| Compound | Space group | Theory | Energy of formation [eV per atom] |
|---|---|---|---|
| Zn5NiS5 | I-4 | DFT-HSE06 | -0.71 |
| ZnIn16Al14SiP32 | P1 | r2SCAN+rVV10 | -0.51 |
| ZnTe2O6 | Pbcn | DFT-HSE06 | -1.04 |
| CdZn3S4 | Pmn21 | r2SCAN+rVV10 | -0.92 |
| Pa3O | Immm | DFT-r2SCAN | -1.17 |
| Lu3GeV8O24 | P1 | DFT-HSE06 | -2.68 |
| gadolinium titanium niobate | P21/c | DFT-r2SCAN | -3.36 |
| CsAcTa2O7 | P4/mmm | DFT-r2SCAN | -3.23 |
| Ag24(CO4)(AsO4)6(SO4) | R3 | DFT-HSE06 | -0.66 |
| BaAu4In4 | P42/nmc | DFT-r2SCAN | -0.50 |
| Pr2Ni17 | P63/mmc | DFT-r2SCAN | -0.12 |
| Fe4Ga2B | I4/mcm | DFT-r2SCAN | -0.15 |
| Ni3Ga3Si4 | Im-3m | DFT-r2SCAN | -0.25 |
| Sr2VO4I | Pbcm | DFT-r2SCAN | -2.95 |
| Ba3Lu2WO9 | P-3m1 | DFT-r2SCAN | -3.29 |
| Pt2AgAu3 | Amm2 | DFT-r2SCAN | 0.03 |
| GaNbSi22O48 | C2 | r2SCAN+rVV10 | -2.98 |
| Li2LaOs2O7 | Cmc21 | DFT-r2SCAN | -1.92 |
| potassium hexafluoroniobate | Fm-3m | DFT-PBEsol | -3.18 |
| Al7Sb2Te8 | C2 | r2SCAN+rVV10 | -0.43 |
| NaSbTe2 | P-3m1 | r2SCAN+rVV10 | -0.53 |
| Ba2Sr2Zr3O8Se2 | I4/mmm | DFT-r2SCAN | -3.27 |
| La2YTaO7 | Cmcm | DFT-PBEsol | -3.39 |
| Na2CaNi | Cmcm | DFT-r2SCAN | 0.00 |
| ZrGa3 | I4/mmm | DFT-r2SCAN | -0.51 |
| HgCdF4 | P4/mmm | r2SCAN+rVV10 | -2.09 |
| NaLiMg2Zn4Ga2O10 | P21 | DFT-r2SCAN | -2.07 |
| NbGeAs | P4/nmm | revTPSS | -0.58 |
| SrCaNi2B2N2 | Pmma | r2SCAN+rVV10 | -0.92 |
| MgHf2ZnAl8 | Pmm2 | DFT-r2SCAN | -0.26 |
| Sc2Ga5RhO12 | P-1 | DFT-r2SCAN | -2.37 |
| Ag15Mg8InGe8Se32 | P2 | HSEsol | -0.55 |